| formula | space group | case | method | remark | result |
|---|---|---|---|---|---|
| 4H-silicon carbide | - | (H_i–Si_C) defect complex, 4H polytype, charge 0, spin 1/2, on the hexagonal site of C, about Cs symmetry, nucleus: Si with 4 C at 1.87 to 1.89 Å, 6.48 Å from the atom with the most spin | HSE06 hybrid DFT | this charge is never the stable one | net spin on the atom (in its Voronoi cell) 0.012 electrons; net s spin on the atom (in its PAW sphere) 0.002 electrons; net p spin on the atom (in its PAW sphere) 0.004 electrons; net d spin on the atom (in its PAW sphere) 0.002 electrons |
| diamond cubic Si | Fd-3m | Sb on Si's site next to interstitial C, charge 0, spin 1/2, about Cs symmetry, nucleus: C with 3 Si at 1.77 to 1.80 Å, part of the defect, 1.77 Å from the atom with the most spin | HSE06 hybrid DFT | - | net spin on the atom (in its Voronoi cell) 0.012 electrons; net p spin on the atom (in its PAW sphere) 0.004 electrons |
| low quartz (silica) | - | Fe_Si center, charge -1, spin 5/2, about C2 symmetry, nucleus: Si with 4 O at 1.58 to 1.63 Å, 3.15 Å from the atom with the most spin, mean of 2 alike | r2SCAN on HSE06 geometries | - | net spin on the atom (in its Voronoi cell) 0.016 electrons |
| beta-silicon nitride | - | Cr_Si center, charge +1, spin 1/2, about Cs symmetry, nucleus: Si with 4 N at 1.72 to 1.76 Å, 3.04 Å from the atom with the most spin, mean of 3 alike | r2SCAN on HSE06 geometries | - | net spin on the atom (in its Voronoi cell) 0.007 electrons |
| monoclinic HfO2 | P21/c | Fe on Hf's site, charge 0, spin 2, about C1 symmetry, nucleus: Hf with 7 O at 2.04 to 2.23 Å, 3.13 Å from the atom with the most spin | HSE06 hybrid DFT | the ground state is unsure | net spin on the atom (in its Voronoi cell) 0.002 electrons |